Relaxed structures from a DFT study of interstitial Si at the C core of the 90° Shockley partial in SiC (F-43m)

They can include metastable forms and reference structures, such as a clean host or a free molecule. Learned potentials proposed many of the starting structures, and made any amorphous part.

The defect in the perfect supercell (C288Si289), relaxed in r2SCAN:
577
Lattice="16.0065 -15.0911 0 16.0065 15.0911 0 0 0 12.3218" pbc="T T T"
Si 19.555 -10.065 -0.001
C 19.548 -8.18 0
Si 21.323 -7.552 0.002
C 15.996 -5.666 -0.001
C 21.305 -5.665 0.004
Si 17.771 -5.038 0.001
Si 23.07 -5.033 0.013
C 17.776 -3.153 0.001
C 23.097 -3.144 0.008
C 28.363 -2.952 0.016
Si 14.224 -2.524 -0.001
Si 19.552 -2.521 0.003
Si 24.866 -2.501 0.01
C 19.557 -0.635 0.001
C 24.884 -0.618 0.003
Si 21.332 -0.001 0.002
C 7.105 4.399 0
Si 8.884 5.032 0
C 8.883 6.922 0.006
C 10.322 9.461 0.079
Si 11.841 10.415 0.077
Si 13.417 9.362 1.319
Si 15.111 -12.572 1.537
C 15.11 -10.689 1.538
C 20.444 -10.691 1.54
Si 11.554 -10.057 1.537
Si 16.888 -10.063 1.539
C 11.555 -8.173 1.537
C 16.885 -8.179 1.54
C 22.208 -8.181 1.544
Si 18.661 -7.552 1.541
Si 8.003 -7.544 1.535
Si 13.333 -7.547 1.538
Si 23.981 -7.55 1.547
C 8.008 -5.659 1.535
C 13.333 -5.663 1.538
C 18.654 -5.667 1.543
Si 9.784 -5.031 1.536
Si 15.11 -5.037 1.54
Si 20.425 -5.036 1.549
C 15.112 -3.153 1.54
C 4.457 -3.144 1.534
C 9.782 -3.147 1.537
C 20.437 -3.149 1.545
Si 6.232 -2.515 1.536
Si 11.559 -2.521 1.538
Si 16.889 -2.526 1.541
C 0.905 -0.599 1.535
C 6.225 -0.631 1.537
C 11.558 -0.637 1.538
C 16.893 -0.643 1.539
C 22.22 -0.629 1.544
Si 2.679 0.014 1.536
Si 8.002 -0.005 1.538
Si 13.337 -0.013 1.538
Si 18.669 -0.008 1.54
Si 23.994 0.009 1.546
Si 29.334 0.017 1.54
C 2.669 1.894 1.537
C 7.995 1.878 1.538
C 13.339 1.869 1.537
C 18.673 1.877 1.537
C 24.001 1.892 1.54
C 29.337 1.897 1.538
Si 4.445 2.517 1.538
Si 9.772 2.499 1.538
Si 15.123 2.483 1.538
Si 20.448 2.512 1.537
Si 25.777 2.529 1.541
C 9.76 4.377 1.539
C 15.129 4.357 1.538
C 20.452 4.398 1.534
C 25.781 4.41 1.537
Si 6.214 5.027 1.54
Si 11.533 4.985 1.53
Si 16.9 5.012 1.533
Si 22.229 5.03 1.535
C 11.52 6.86 1.534
C 16.911 6.903 1.531
C 22.234 6.916 1.533
Si 13.36 7.226 1.546
Si 18.688 7.54 1.531
C 18.708 9.429 1.531
Si 20.477 10.06 1.533
Si 15.4 10.172 1.524
C 15.164 12.023 1.531
Si 16.936 12.621 1.529
C 23.884 -5.662 1.594
Si 25.607 -5.007 1.629
C 25.741 -3.117 1.571
Si 22.211 -2.515 1.55
Si 27.501 -2.41 1.593
C 27.534 -0.559 1.562
Si 16.005 -15.084 3.076
C 16 -13.201 3.078
Si 17.781 -12.576 3.078
C 12.442 -10.685 3.079
C 17.776 -10.692 3.079
Si 14.221 -10.06 3.079
Si 19.554 -10.065 3.08
C 8.891 -8.172 3.075
C 14.22 -8.177 3.079
C 19.547 -8.181 3.083
Si 15.997 -7.55 3.08
Si 21.32 -7.55 3.087
Si 10.668 -7.545 3.077
C 10.671 -5.66 3.076
C 15.995 -5.666 3.081
C 21.288 -5.663 3.103
Si 7.124 -5.03 3.075
Si 12.447 -5.034 3.078
Si 17.77 -5.038 3.084
Si 23.046 -5.03 3.123
C 17.776 -3.154 3.082
C 7.119 -3.144 3.076
C 12.447 -3.15 3.079
C 23.09 -3.14 3.1
C 28.418 -3.072 3.098
Si 3.57 -2.513 3.075
Si 8.895 -2.517 3.078
Si 14.224 -2.524 3.08
Si 19.55 -2.521 3.085
Si 24.861 -2.494 3.112
C 3.56 -0.627 3.076
C 8.891 -0.632 3.078
C 14.226 -0.641 3.079
C 19.556 -0.636 3.081
C 24.879 -0.611 3.094
C 30.226 -0.617 3.077
Si 5.338 0 3.078
Si 10.67 -0.008 3.079
Si 16.006 -0.018 3.08
Si 21.331 -0.001 3.083
Si 26.651 0.039 3.102
C 5.332 1.885 3.079
C 10.667 1.876 3.079
C 16.011 1.862 3.08
C 21.337 1.884 3.078
C 26.662 1.913 3.089
Si 7.11 2.512 3.079
Si 12.448 2.496 3.078
Si 17.785 2.502 3.077
Si 23.112 2.519 3.08
Si 28.447 2.524 3.081
C 7.104 4.398 3.081
C 12.448 4.38 3.076
C 17.79 4.388 3.074
C 23.117 4.403 3.076
Si 8.882 5.024 3.08
Si 14.251 4.956 3.099
Si 19.566 5.024 3.074
Si 24.893 5.036 3.078
C 14.266 6.816 3.119
C 8.874 6.914 3.083
C 19.573 6.911 3.072
Si 10.652 7.535 3.08
Si 16.025 7.522 3.069
Si 21.349 7.544 3.074
C 10.575 9.437 3.114
C 16.084 9.423 3.093
C 21.358 9.431 3.074
Si 17.843 10.056 3.087
Si 12.301 10.154 3.134
C 17.799 11.95 3.072
Si 14.226 12.591 3.077
Si 15.11 -12.575 4.619
C 15.109 -10.691 4.619
C 20.445 -10.693 4.62
Si 11.553 -10.057 4.619
Si 16.888 -10.064 4.62
C 11.555 -8.173 4.618
C 16.884 -8.18 4.621
C 22.216 -8.178 4.624
Si 18.66 -7.551 4.624
Si 8.005 -7.543 4.615
Si 13.332 -7.548 4.619
Si 23.993 -7.548 4.628
C 8.011 -5.658 4.614
C 13.332 -5.663 4.619
C 18.65 -5.666 4.629
C 23.966 -5.658 4.646
Si 9.785 -5.031 4.617
Si 15.108 -5.037 4.621
Si 20.419 -5.034 4.638
C 15.111 -3.153 4.62
C 4.455 -3.145 4.616
C 9.783 -3.146 4.618
C 20.434 -3.147 4.63
C 25.765 -3.135 4.639
Si 6.231 -2.515 4.617
Si 11.56 -2.52 4.619
Si 16.889 -2.527 4.622
Si 22.207 -2.511 4.636
Si 27.54 -2.479 4.647
C 0.885 -0.63 4.614
C 6.226 -0.629 4.618
C 11.559 -0.635 4.619
C 16.894 -0.645 4.62
C 22.217 -0.626 4.628
C 27.547 -0.601 4.634
Si 2.667 -0.002 4.616
Si 8.004 -0.001 4.618
Si 13.338 -0.012 4.62
Si 18.668 -0.009 4.62
Si 23.991 0.011 4.632
Si 29.335 0.008 4.622
C 2.663 1.884 4.618
C 8.001 1.885 4.619
C 13.34 1.871 4.619
C 18.674 1.876 4.617
C 23.999 1.895 4.624
C 29.337 1.892 4.62
Si 4.442 2.513 4.619
Si 9.78 2.511 4.619
Si 15.126 2.481 4.625
Si 20.449 2.511 4.618
Si 25.775 2.531 4.626
C 9.778 4.398 4.619
C 15.135 4.354 4.631
C 20.455 4.396 4.614
C 25.78 4.412 4.621
Si 6.216 5.027 4.621
Si 11.559 5.021 4.615
Si 16.904 5.012 4.616
Si 22.23 5.031 4.615
C 11.554 6.912 4.613
C 16.91 6.902 4.611
C 22.236 6.916 4.613
Si 13.338 7.523 4.601
Si 18.688 7.537 4.613
C 13.325 9.428 4.568
C 18.711 9.426 4.62
Si 15.122 10.059 4.588
Si 20.477 10.059 4.618
C 15.113 11.945 4.608
Si 16.898 12.574 4.611
Si 25.735 -5.028 4.661
C 14.233 6.906 6.143
C 19.577 6.908 6.149
Si 16.013 7.533 6.143
C 16.013 9.424 6.128
Si 12.447 10.054 6.141
Si 17.799 10.054 6.143
C 16 -13.208 6.158
Si 17.779 -12.579 6.158
C 12.441 -10.688 6.159
C 17.777 -10.694 6.16
Si 14.22 -10.062 6.159
Si 19.556 -10.065 6.161
C 8.891 -8.17 6.156
C 14.219 -8.178 6.159
C 19.552 -8.179 6.163
Si 15.996 -7.551 6.161
Si 10.668 -7.544 6.157
Si 21.328 -7.548 6.166
C 10.671 -5.66 6.157
C 15.992 -5.667 6.162
C 21.319 -5.661 6.173
Si 7.128 -5.03 6.154
Si 12.447 -5.034 6.159
Si 17.765 -5.038 6.165
Si 23.094 -5.029 6.182
C 17.773 -3.154 6.163
C 7.12 -3.143 6.156
C 12.447 -3.149 6.159
C 23.102 -3.141 6.173
C 28.447 -3.143 6.162
Si 3.56 -2.518 6.154
Si 8.896 -2.515 6.158
Si 14.224 -2.524 6.16
Si 19.547 -2.519 6.166
Si 24.878 -2.508 6.177
C 3.556 -0.631 6.156
C 8.893 -0.629 6.159
C 14.227 -0.641 6.16
C 19.554 -0.634 6.162
C 24.884 -0.621 6.169
C 30.227 -0.631 6.157
Si 5.335 -0.001 6.157
Si 10.671 -0.003 6.159
Si 16.008 -0.021 6.16
Si 21.328 0.002 6.164
Si 26.661 0.016 6.171
C 5.332 1.885 6.159
C 10.67 1.883 6.159
C 16.015 1.856 6.159
C 21.335 1.886 6.16
C 26.665 1.899 6.165
Si 7.112 2.514 6.16
Si 12.451 2.508 6.158
Si 17.787 2.501 6.157
Si 23.11 2.521 6.161
Si 28.447 2.519 6.161
C 7.109 4.401 6.161
C 12.451 4.395 6.155
C 17.795 4.386 6.152
C 23.117 4.405 6.157
Si 8.89 5.029 6.161
Si 14.236 5.012 6.153
Si 19.568 5.022 6.154
Si 24.892 5.039 6.158
C 8.886 6.917 6.163
Si 10.669 7.541 6.162
Si 21.351 7.543 6.152
C 10.661 9.432 6.175
C 21.366 9.43 6.151
C 17.787 11.943 6.151
Si 14.224 12.573 6.157
Si 16.002 15.088 6.157
Si 15.11 -12.578 7.698
C 15.109 -10.693 7.699
C 20.447 -10.692 7.7
Si 11.553 -10.057 7.698
Si 16.888 -10.065 7.699
C 11.555 -8.174 7.698
C 16.885 -8.18 7.7
C 22.222 -8.175 7.703
Si 18.662 -7.551 7.702
Si 8.005 -7.542 7.696
Si 13.332 -7.548 7.699
Si 24.003 -7.547 7.707
C 8.013 -5.658 7.695
C 13.332 -5.663 7.7
C 18.654 -5.666 7.703
C 24.001 -5.658 7.715
Si 9.786 -5.03 7.697
Si 15.107 -5.037 7.701
Si 20.425 -5.034 7.705
Si 25.787 -5.029 7.725
C 15.111 -3.153 7.701
C 4.453 -3.145 7.693
C 9.784 -3.145 7.698
C 20.436 -3.147 7.705
C 25.777 -3.141 7.712
Si 6.23 -2.514 7.696
Si 11.56 -2.518 7.699
Si 16.889 -2.528 7.702
Si 22.21 -2.511 7.707
Si 27.557 -2.514 7.708
C 0.886 -0.632 7.696
C 6.225 -0.629 7.697
C 11.559 -0.633 7.699
C 16.895 -0.647 7.7
C 22.217 -0.626 7.704
C 27.556 -0.624 7.702
Si 2.666 -0.002 7.697
Si 8.004 0 7.698
Si 13.338 -0.009 7.698
Si 18.668 -0.009 7.702
Si 23.992 0.009 7.703
Si 29.338 -0.001 7.699
C 2.663 1.884 7.698
C 8.002 1.886 7.699
C 13.34 1.875 7.697
C 18.674 1.876 7.698
C 23.999 1.894 7.7
C 29.337 1.886 7.699
Si 4.443 2.513 7.699
Si 9.781 2.514 7.7
Si 15.123 2.491 7.69
Si 20.449 2.512 7.699
Si 25.774 2.53 7.698
C 9.781 4.401 7.701
C 15.13 4.368 7.681
C 20.455 4.397 7.695
C 25.779 4.412 7.697
Si 6.22 5.029 7.702
Si 11.563 5.026 7.7
Si 16.902 5.015 7.686
Si 22.23 5.031 7.696
C 11.562 6.916 7.697
C 16.91 6.902 7.677
C 22.236 6.916 7.694
Si 13.353 7.522 7.696
Si 18.685 7.537 7.684
C 13.355 9.421 7.654
C 18.709 9.426 7.669
Si 15.139 10.051 7.674
Si 20.476 10.059 7.683
C 15.117 11.941 7.695
Si 16.898 12.571 7.695
C 16 -13.207 9.238
Si 17.78 -12.579 9.239
C 12.442 -10.687 9.238
C 17.777 -10.694 9.239
Si 14.221 -10.062 9.238
Si 19.556 -10.065 9.24
C 8.89 -8.171 9.237
C 14.22 -8.177 9.239
C 19.551 -8.18 9.241
Si 15.997 -7.551 9.24
Si 10.668 -7.544 9.238
Si 21.328 -7.55 9.242
C 10.671 -5.66 9.238
C 15.995 -5.666 9.241
C 21.31 -5.663 9.239
Si 7.126 -5.029 9.232
Si 12.446 -5.034 9.239
Si 17.77 -5.038 9.243
Si 23.078 -5.031 9.236
C 17.776 -3.154 9.243
C 7.12 -3.143 9.235
C 12.447 -3.149 9.239
C 23.099 -3.142 9.243
Si 3.565 -2.515 9.234
Si 8.896 -2.515 9.237
Si 14.224 -2.524 9.24
Si 19.55 -2.52 9.245
Si 24.873 -2.503 9.237
C 3.558 -0.629 9.237
C 8.893 -0.63 9.238
C 14.226 -0.641 9.238
C 19.556 -0.635 9.243
C 24.883 -0.618 9.24
C 30.229 -0.632 9.24
Si 5.337 0 9.238
Si 10.671 -0.003 9.239
Si 16.007 -0.018 9.237
Si 21.331 0 9.244
Si 26.657 0.027 9.228
C 5.333 1.886 9.239
C 10.67 1.882 9.24
C 16.012 1.86 9.23
C 21.336 1.885 9.24
C 26.663 1.905 9.233
Si 7.112 2.515 9.24
Si 12.451 2.505 9.238
Si 17.785 2.503 9.235
Si 23.112 2.519 9.24
Si 28.447 2.521 9.237
C 7.11 4.402 9.241
C 12.453 4.387 9.235
C 17.791 4.389 9.229
C 23.117 4.404 9.238
Si 8.891 5.031 9.243
Si 14.243 4.992 9.217
Si 19.566 5.024 9.232
Si 24.892 5.037 9.238
C 8.887 6.92 9.245
C 14.252 6.851 9.209
C 19.574 6.91 9.226
Si 10.676 7.538 9.245
Si 16.017 7.523 9.216
Si 21.349 7.544 9.231
C 16.091 9.419 9.172
C 21.362 9.431 9.225
Si 12.496 10.047 9.205
Si 17.837 10.054 9.203
C 17.794 11.945 9.233
Si 14.229 12.569 9.242
Si 16.003 15.089 9.237
C 28.449 -3.142 9.256
C 10.682 9.435 9.284
C 13.591 9.331 10.541
Si 27.519 -2.442 10.743
C 18.723 9.428 10.748
Si 15.252 10.049 10.708
Si 15.111 -12.574 10.777
C 15.11 -10.69 10.778
C 20.444 -10.693 10.78
Si 11.553 -10.057 10.778
Si 16.888 -10.064 10.779
C 11.555 -8.174 10.778
C 16.885 -8.179 10.78
C 22.215 -8.179 10.783
Si 18.662 -7.551 10.781
Si 23.992 -7.552 10.785
Si 8.003 -7.543 10.776
Si 13.333 -7.548 10.779
C 8.008 -5.658 10.775
C 13.333 -5.663 10.78
C 18.656 -5.666 10.782
C 23.934 -5.662 10.771
Si 9.784 -5.031 10.777
Si 15.109 -5.037 10.781
Si 20.428 -5.035 10.783
Si 25.679 -5.018 10.763
C 15.112 -3.153 10.781
C 4.459 -3.143 10.772
C 9.782 -3.146 10.778
C 20.438 -3.149 10.784
C 25.756 -3.127 10.782
Si 6.233 -2.513 10.775
Si 11.559 -2.52 10.779
Si 16.889 -2.526 10.782
Si 22.212 -2.515 10.785
C 0.889 -0.627 10.778
C 6.227 -0.628 10.777
C 11.559 -0.636 10.779
C 16.893 -0.643 10.78
C 22.22 -0.629 10.784
C 27.541 -0.579 10.764
Si 2.669 0.001 10.777
Si 8.005 0 10.778
Si 13.338 -0.013 10.778
Si 18.668 -0.008 10.781
Si 23.995 0.008 10.782
Si 29.336 0.011 10.774
C 2.664 1.885 10.779
C 8.001 1.885 10.78
C 13.34 1.869 10.776
C 18.672 1.878 10.778
C 24.001 1.892 10.78
C 29.337 1.894 10.777
Si 4.443 2.514 10.779
Si 9.78 2.513 10.781
Si 15.126 2.48 10.767
Si 20.448 2.512 10.779
Si 25.776 2.528 10.777
C 15.137 4.348 10.752
C 9.778 4.399 10.783
C 20.452 4.398 10.775
C 25.781 4.41 10.777
Si 6.216 5.027 10.782
Si 11.56 5.024 10.774
Si 16.901 5.013 10.766
Si 22.228 5.031 10.777
C 11.557 6.909 10.765
C 16.912 6.903 10.76
C 22.233 6.916 10.774
Si 13.365 7.502 10.784
Si 18.688 7.54 10.763
Si 20.484 10.06 10.764
C 15.124 11.938 10.783
Si 16.907 12.579 10.778
C 12.923 9.216 11.853
Si 16.003 -15.085 12.316
C 16 -13.202 12.318
Si 17.781 -12.576 12.319
C 12.442 -10.685 12.318
C 17.776 -10.692 12.32
Si 14.221 -10.06 12.319
C 8.89 -8.172 12.317
C 14.22 -8.177 12.319
Si 15.998 -7.55 12.321
Si 10.668 -7.545 12.318
C 10.67 -5.66 12.318
Si 7.124 -5.03 12.316
Si 12.446 -5.034 12.319
C 7.119 -3.144 12.317
C 12.447 -3.15 12.32
Si 3.575 -2.511 12.313
Si 8.895 -2.517 12.318
C 3.563 -0.625 12.317
C 8.892 -0.632 12.319
C 14.226 -0.641 12.32
C 30.222 -0.623 12.317
Si 5.339 0.001 12.318
Si 10.67 -0.008 12.319
Si 16.006 -0.017 12.32
Si 26.656 0.03 12.321
C 5.333 1.886 12.319
C 10.668 1.876 12.32
C 16.01 1.863 12.316
C 21.337 1.884 12.32
C 26.664 1.907 12.319
Si 7.111 2.514 12.32
Si 12.449 2.496 12.316
Si 17.784 2.504 12.317
Si 23.113 2.518 12.32
Si 28.448 2.524 12.318
C 12.451 4.378 12.313
C 17.788 4.39 12.313
C 23.116 4.403 12.317
Si 14.259 4.952 12.291
Si 19.564 5.026 12.314
Si 24.893 5.036 12.318
C 14.288 6.796 12.285
C 19.57 6.913 12.311
Si 16.032 7.517 12.306
Si 21.347 7.545 12.313
Si 10.683 7.573 12.311
C 16.115 9.423 12.27
C 21.358 9.431 12.312
Si 17.861 10.057 12.288
C 17.808 11.951 12.313
Si 14.226 12.579 12.315
